Calculated properties

- FeSiAsO6 in P-31c: HSE theoretical least direct gap 3.54 eV, density 5.15 g/cm³, energy above competing phases 92 meV/atom
- dolomite-type barium titanium borate: HSE theoretical least direct gap 4.23 eV, theoretical band gap with spin-orbit coupling 4.23 eV
- BaGeTeO₆ in P312: HSE theoretical least direct gap 5.23 eV
- BaSn₂Cl₆ in P2₁/c: HSE06+D3 theoretical least direct gap 4.44 eV, theoretical band gap with spin-orbit coupling 4.31 eV, density 3.98 g/cm³, energy above competing phases -5 meV/atom
- barium borophosphate in P3₂21: HSE theoretical least direct gap 7.53 eV, theoretical band gap with spin-orbit coupling 7.53 eV
- ilmenite-type LiAsO3 in R-3: HSE theoretical least direct gap 6.06 eV, theoretical band gap with spin-orbit coupling 5.85 eV
- CuAu-I ordered InGaAs2 in P-4m2: HSE theoretical least direct gap 0.63 eV, theoretical band gap with spin-orbit coupling 0.50 eV [measured: Ga0.5In0.5As (alloy): band gap 0.8 eV (polycrystal, 100 K, direct, n = 5e16 to 2.5e18 cm-3, photoconductivity); Ga0.5In0.5As (alloy, F-43m): band gap 0.81 eV]
- Bi₆MoO₁₂ in R-3: HSE theoretical least direct gap 2.98 eV
- rubidium tetracyanoplatinate in Imma: HSE theoretical least direct gap 3.19 eV, theoretical band gap with spin-orbit coupling 3.00 eV
- BiInTe₃ in P2₁/m: HSE theoretical least direct gap 0.71 eV, theoretical band gap with spin-orbit coupling 0.23 eV
- Bi3Al5O12 in Ia-3d: HSE theoretical least direct gap 4.62 eV, theoretical band gap with spin-orbit coupling 3.82 eV, density 6.89 g/cm³, energy above competing phases 70 meV/atom
- chalcopyrite-type zinc germanium phosphide: HSEsol theoretical least direct gap 1.91 eV, density 4.24 g/cm³, energy above competing phases -37 meV/atom [measured: smallest direct gap 2.39 eV (300 K, reflectance spectra), density 4.17 g/cm³ (chalcopyrite)]